Computed values

brookite TiO2 with 2 Al for Ti and 1 O vacancy in 8 formula units, lowest arrangement found, stress-free, space group P1 by HSE06 on r2SCAN+rVV10 geometries (remark: not checked against measurements; a lower form of the brookite cell exists; the brookite cell's phonons weren't tested) => calculated bandgap energy 4.3 eV
Hf0.5Zr0.5O2 with the monoclinic P21/c structure, Sc acceptors on 6.25% of the cation sublattice, O-site vacancies (1.56%) providing charge compensation, clamped to the polar phase's (001) plane at -3% biaxial strain, in its own lowest orientation, one quasi-random Hf15Zr15Sc2O63 cell by GGA-PBEsol (remark: not checked against measurements) => calculated bandgap energy (counting any defect levels) 3.6 eV